First-principles data

DFT (PBEsol) predicts that Ba3In2O6 in I4/mmm (-1.6% biaxial strain in the (001) plane) has an onset of strong absorption (10 per μm) of 3.652 eV, a refractive index at 589 nm of 2.101, an extinction coefficient at 589 nm of 0.278, a refractive index at 193 nm of 2.277 and an extinction coefficient at 193 nm of 1.244.

PBEsol+DMFT predicts that Mn3Fe3PdNi in Cmcm (at 4.5 GPa) has a largest lasting moment of a d shell in the paramagnet of 3.192 μB and a largest instantaneous moment of a d shell of 3.437 μB.